Calculated properties

* N/Ti-terminated TiN(100) with adsorbed CH3NCH2: rev-vdW-DF2 shortest N–Ti bond length between adsorbate and surface 2.23 Å, longest C-H bond length in the adsorbate 1.10 Å, longest C-N bond length in the adsorbate 1.46 Å